Calculated properties

A neutral N interstitial in HfCrAl4 (space group Pmma) (24-atom cell) was studied in HSE06, where its N(E) within ~0.4 eV of E_F equals 0.310 states/eV per atom, its spin polarization near the Fermi level equals -30.70 %, its net spin magnetisation per cell equals 7.45 μ_B and its max. atomic spin moment m_s equals 2.497 μ_B.